First-principles data

* reaction SiF(NCO)(g) + e⁻ → Si(NCO)⁺(g) + F⁻(g) + e⁻: r2SCAN-D4//ωB97X-D3(BJ) (remark: not checked against measurements) thermochemical threshold energy at 0 K 10.03 eV
* AlH$_2$Cl(ads) on Ru(0001): r2SCAN+rVV10//rev-vdW-DF2 (remark: the same calculation in rev-vdW-DF2 missed its lab check) adsorption energy (negative if bound) -4.09 eV, formation energy (against Al(s), HCl(g) and H2(g)) -4.19 eV